DFT results

Task: estimate the r2SCAN+rVV10 result for one CO molecule in amorphous carbon hydrogenated to 36 at.% H (model composition C96H54) (at one cell's lowest site, centred 2.64 Å from the nearest atom of the undisturbed glass, closest contact O to H 2.67 Å, at rest) (remark: the glass is a bond-switching model; for the intact gas, which may also react with the glass).
Answer: net molecular charge (Bader) -0.03 e, length of the intramolecular bond (r_intra) 1.137 angstrom, largest single-atom displacement of the glass network 0.07 angstrom and E_strain (glass) 0.00 eV

Q: What does r2SCAN+rVV10 give for one CH4 molecule in Si4O5N2 (amorphous) (at one cell's lowest site, centred 3.21 Å from the nearest atom of the undisturbed glass, closest contact H to O 2.49 Å, at rest) (remark: a learned potential made the glass)?
A: The net molecular charge (Bader) is -0.01 e, the largest bond distance within the molecule is 1.092 angstrom, the largest single-atom displacement of the glass network is 0.03 angstrom and the E_strain (glass) is 0.01 eV.

Task: estimate the r2SCAN+rVV10 result for one NO molecule in organosilicate glass (SiCOH) with two methyl groups to three Si (modelled as Si27C18O45H54) (at one cell's bottleneck, centred 1.74 Å from the nearest atom of the undisturbed glass, closest contact O to H 2.51 Å, at the transition state) (remark: the glass is a bond-switching model; the search can miss sites where the gas takes an electron or reacts; what the saddle joins is unconfirmed; the top is approximate, as no saddle converged).
Answer: net molecular charge (Bader) -0.02 e, spin moment on the molecule normalized to the free-molecule value 0.99, length of the intramolecular bond (r_intra) 1.167 angstrom, largest single-atom displacement of the glass network 1.27 angstrom and E_strain (glass) 0.12 eV

Task: estimate the r2SCAN+rVV10 result for one CH4 molecule in PSG with a 1:8 P:Si atomic ratio (modeled as Si32P4O74) (at one cell's bottleneck, in a ring of 9 Si, 1 P and 10 O atoms, centred 2.23 Å from the nearest atom of the undisturbed glass, closest contact H to O 2.01 Å, at the transition state) (remark: the glass is a bond-switching model).
Answer: net molecular charge (Bader) 0.01 e, largest bond distance within the molecule 1.089 angstrom, largest single-atom displacement of the glass network 0.71 angstrom and E_strain (glass) 0.66 eV

Q: What does r2SCAN+rVV10 give for one CH4 molecule in borophosphosilicate glass with a 3:2:14 molar ratio of boron to phosphorus to silicon (model composition Si28B6P4O75) (at one cell's lowest site, centred 2.97 Å from the nearest atom of the undisturbed glass, closest contact H to O 2.52 Å, at rest) (remark: the glass is a bond-switching model)?
A: The net molecular charge (Bader) is 0.02 e, the largest bond distance within the molecule is 1.094 angstrom, the largest single-atom displacement of the glass network is 0.13 angstrom and the E_strain (glass) is 0.02 eV.

Q: What does r2SCAN+rVV10 give for one CO molecule in SiO2 (amorphous) (at one cell's lowest site, centred 3.26 Å from the nearest atom of the undisturbed glass, closest contact C to O 3.16 Å, at rest) (remark: a learned potential made the glass)?
A: The net molecular charge (Bader) is 0.00 e, the length of the intramolecular bond (r_intra) is 1.136 angstrom, the largest single-atom displacement of the glass network is 0.02 angstrom and the E_strain (glass) is 0.00 eV.

Q: What does r2SCAN+rVV10 give for one H2 molecule in organosilicate glass (SiCOH) with one methyl group to three Si (modelled as Si30C10O55H30) (at one cell's lowest site, centred 2.77 Å from the nearest atom of the undisturbed glass, closest contact H to H 2.82 Å, at rest) (remark: the glass is a bond-switching model)?
A: The net molecular charge (Bader) is 0.01 e, the length of the intramolecular bond (r_intra) is 0.746 angstrom, the largest single-atom displacement of the glass network is 0.06 angstrom and the E_strain (glass) is 0.00 eV.

Task: estimate the r2SCAN+rVV10 result for one triplet O2 molecule in amorphous SiCN:H with a hydrogen content of 39 at.% (simulation cell Si36N22C28H54) (at one cell's lowest site, centred 2.19 Å from the nearest atom of the undisturbed glass, closest contact O to H 2.48 Å, at rest) (remark: the glass is a bond-switching model; the search can miss sites where the gas takes an electron or reacts).
Answer: net molecular charge (Bader) -0.05 e, spin moment on the molecule normalized to the free-molecule value 0.98, length of the intramolecular bond (r_intra) 1.226 angstrom, largest single-atom displacement of the glass network 0.46 angstrom and E_strain (glass) 0.03 eV

Task: estimate the r2SCAN+rVV10 result for one CO molecule in a-SiC:H with 42 at.% H (modeled as Si40C44H60) (at one cell's bottleneck, in a ring of 9 Si and 9 C atoms, centred 1.53 Å from the nearest atom of the undisturbed glass, closest contact C to H 1.86 Å, at the transition state) (remark: the glass is a bond-switching model; for the intact gas, which may also react with the glass; a lower path may be missing).
Answer: net molecular charge (Bader) -0.15 e, length of the intramolecular bond (r_intra) 1.150 angstrom, largest single-atom displacement of the glass network 0.97 angstrom and E_strain (glass) 0.78 eV

Q: What does r2SCAN+rVV10 give for one HF molecule in amorphous SiCN:H with a hydrogen content of 21 at.% (simulation cell Si46N32C26H28) (at one cell's lowest site, centred 2.22 Å from the nearest atom of the undisturbed glass, closest contact H to N 1.60 Å, at rest) (remark: the glass is a bond-switching model; for the intact gas, which may also react with the glass)?
A: The net molecular charge (Bader) is -0.10 e, the length of the intramolecular bond (r_intra) is 0.999 angstrom, the largest single-atom displacement of the glass network is 0.42 angstrom and the E_strain (glass) is 0.13 eV.

Q: What does r2SCAN+rVV10 give for one HCl molecule in a-Si:H with 10 at.% H (H12Si108 model) (at one cell's lowest site, centred 2.52 Å from the nearest atom of the undisturbed glass, closest contact H to Si 2.49 Å, at rest) (remark: a learned potential made the glass; for the intact gas, which may also react with the glass)?
A: The net molecular charge (Bader) is -0.08 e, the length of the intramolecular bond (r_intra) is 1.317 angstrom, the largest single-atom displacement of the glass network is 0.40 angstrom and the E_strain (glass) is 0.07 eV.